1. hydroxylated α-Al2O3(0001) slab carrying 15.3 bridging OH groups per square nanometer of surface, Cl atom (in Cl3Ti; bonded to Ti; accepting an H bond from O; Cl-Ti 2.34 Å) of the adsorbed product of the step O-H* + TiCl4 → O-TiCl3* + HCl, adsorbed at an areal density of 0.73/nm²: HSE06 ΔSCF on r2SCAN+rVV10 geometries (remark: not checked against measurements; the product may have lower forms) Cl 2p3/2 XPS chemical shift referenced to the Cl atom bonded to Ti in the free TiCl4 molecule -4.02 eV